DFT results

We ran GGA-PBEsol on the (110) surface of RhBi2 (space group P-1) (9.7 Å film) and found that its density of states within about 0.2 eV of the Fermi level is 0.422 states/eV per atom.